DFT results

r2SCAN on r2SCAN+rVV10 geometries run on hydroxylated monoclinic HfO2(-111), with 2.3 terminal OH and 2.3 bridging OH per nm², O atom (bonded to C, and to Hf of the surface) of intact adsorbed MeCHO, coverage 0.76 per nm² (remark: a bond of the surface opens) finished: atoms-in-molecules (AIM) charge on O in the ground state = -1.25 e, O Bader charge (core-hole state, incl. hole charge) = -0.72 e, Bader electron gain ΔN of the adsorbate in response to core ionization (overestimates the transferred charge) = 0.34
r²SCAN run on low quartz (O2Si), complex formed by S at the O position and an O vacancy defect, q = 0 finished: mean Bader charge per atom for 2 O atoms lying 3.2 Å from the defect center = -1.62 e, Q_O (Bader, single atom at r = 3.3 Å from the defect centre) = -1.62 e, Q_O (Bader, single atom at r = 3.8 Å from the defect centre) = -1.61 e, mean Bader charge per atom for 2 O atoms lying 3.9 Å from the defect center = -1.61 e, mean Bader charge per atom for 2 O atoms lying 4.0 Å from the defect center = -1.62 e, Q_O (Bader, single atom at r = 4.1 Å from the defect centre) = -1.62 e
r2SCAN on r2SCAN+rVV10 geometries run on hydroxylated α-Al2O3 (0001) facet with bridge-bonded OH at a surface concentration of 15.3/nm², O atom (in CH3O3S; bonded to S, and to Al of the surface; accepting an H bond from O) of the adsorbed product of the step OH* + MeSO3H → O3SMe* + H2O, surface coverage 0.73 nm⁻² (remark: the product may have lower forms) finished: atoms-in-molecules (AIM) charge on O in the ground state = -1.45 e, O Bader charge (core-hole state, incl. hole charge) = -0.84 e, Bader electron gain ΔN of the adsorbate in response to core ionization (overestimates the transferred charge) = 0.14
r²SCAN run on InGaZnO4 in P2/m, Ga on Zn's site next to Li on Zn's site, Ga and Zn ordered in rows, charge 0 finished: Q_O (Bader, single atom at r = 1.4 Å from the defect centre) = -1.32 e, Q_O (Bader, single atom at r = 1.5 Å from the defect centre) = -1.31 e, Q_Ga (Bader, single atom at r = 1.6 Å from the defect centre) = 1.94 e, mean Bader charge per atom for 4 O atoms lying 2.7 Å from the defect center = -1.32 e, mean Bader charge per atom for 4 Ga atoms lying 2.8 Å from the defect center = 1.92 e, Q_O (Bader, single atom at r = 3.3 Å from the defect centre) = -1.30 e